| formula | space group | theory | bulk elastic modulus [GPa] |
|---|---|---|---|
| hexagonal ScZrN | No. 187 | DFT (PBEsol) | 127 |